First-principles data

At the LAK level, Se_Te (site 2 of 3) in scandium telluride Sc5Te8 [C2/m] (1 out of 16) (remark: doubtful: it includes the strain energy of another functional's geometry) shows a substitution energy of -0.84 eV.
At the DFT-LDA level, the niobium manganese silicide Nb2Mn3Si [P63/mmc] shows a density of states within about 0.4 eV of the Fermi level of 1.174 states/eV per atom, a spin polarisation near the Fermi level of 38.49 % and a largest spin moment on one atom of 0.931 μB.
According to DFT (r2SCAN), KCaBrI2 [P21/m] has a formation energy of -2.04 eV per atom.
According to TM, the (110) surface of ScAuAgGa [F-43m] (4.6 Å film) has a density of states within about 0.2 eV of the Fermi level of 0.510 states/eV per atom.
At the N12-SX level, ordered K0.5Na0.5C [Pnma] shows a theoretical band gap of 5.60 eV.
According to vdW-DF2, Ru_Al (site 1 of 4) in kyanite (Al2SiO5) (1 out of 8) has a net spin moment of the cell of 1 μB and a largest spin moment on one atom of 0.805 μB.
At the r²SCAN+SOC level, the (010) surface of Y2PdGe [P21/m] (12.8 Å film) (remark: doubtful: it includes the strain energy of another functional's geometry) shows a surface energy of 1.34 J/m².
According to rVV10, a sheet of bismuth indium telluride BiInTe3 [P21/m] (number of layers: 2) has a cleavage energy of 0.26 J/m².